## methylated amorphous SiO2 (a model of SiOCH), with 2.8 Si-CH3 and 1.4 OH per nm², carrying the product of O-H* + MoCp2H2 → O-MoH2(C5H5)* + CpH, reaction MoH2(C5H5)* + H2 → MoH3* + CpH, 1.45 nm² surface unit cell
r²SCAN+rVV10 results
remark: an unconfirmed saddle; one patch of a glass that a learned potential made; the slab may have a lower form
lower limit of the transition-state imaginary frequency: 696 cm⁻¹
ΔZPE‡ relative to the separated reactants: 0.14 eV

## amorphous Al2O3 with 7.2 OH per nm², reaction O-H* + Hf(OiPr)4 → O-Hf(OiPr)3* + iPrOH (Hf(OiPr)4 = tetraisopropoxohafnium), 2.22 nm² cell
r²SCAN+rVV10 results
remark: one patch of a glass that a learned potential made; the slab has a lower form
lower limit of the transition-state imaginary frequency: 643 cm⁻¹
ΔZPE‡ relative to the separated reactants: 0.01 eV

## amorphous MoO₃ with 4.1 OH/nm² (model of the native oxide on Mo), reaction Hf(MeCp)2Me2 → C14H19Hf* + H* (by C-H scission; Hf(MeCp)2Me2 = dimethylbis(methylcyclopentadienyl)hafnium), 1.46 nm² surface unit cell
r²SCAN+rVV10 results
remark: an unconfirmed saddle; one patch of a glass that a learned potential made
lower limit of the transition-state imaginary frequency: 419 cm⁻¹